Computed values

WMoAsP in Pmm2 (+4.5% uniaxial strain along [010]) was studied in DFT-PBE, where its density of states within about 0.4 eV of the Fermi level equals 0.536 states/eV per atom, its energy relative to the unstrained cell equals 25.00 meV/atom and its uniaxial stress, positive in tension equals 10.86 GPa.
Within DFT-PBE, ZrWN$_{2}$ in P-6 (-1.5% biaxial strain in the (10-10) plane) is found to have a density of states within about 0.4 eV of the Fermi level of 0.158 states/eV per atom, an energy relative to the unstrained cell of 9.428 meV/atom and a mean in-plane stress, positive in tension of -8.472 GPa.
Within rev-vdW-DF2, HfSeTe in P-6m2 is found to have a volume of 27.3 Å³ per atom.
Rb$_{2}$CaHfSe$_{4}$ in C2/m (+3.6% uniaxial strain along [100]) was studied in PET-MAD-S 1.6 (machine-learned potential), where its energy relative to the unstrained cell equals 7.233 meV/atom and its uniaxial stress, positive in tension equals 2.115 GPa.